Computed values

Crystal	Space group	Functional	Average Bader charge of Li [e]	Average Bader charge of Sr [e]	Average Bader charge of Al [e]	Average Bader charge of P [e]	Average Bader charge of O [e]
Li₂Sr₂Al(PO₄)₃	#14	r²SCAN	0.91	1.69	2.63	3.88	-1.62